First-principles data

freestanding (101)-oriented HfO2 thin film 8 cation layers thick, cut from the ferroelectric orthorhombic Pca2_1 phase, polar axis [001], 3 HCl added to each side of the 36 Å² surface cell, positive and negative refer to the as-cut polarization | PBEsol on r2SCAN+rVV10 geometries (remark: not checked against measurements; the film left that phase as it relaxed, and what it became depends on the search; sensitive to the arrangement of H) | vacuum level at the polarization's positive face minus that at its negative face -0.27 eV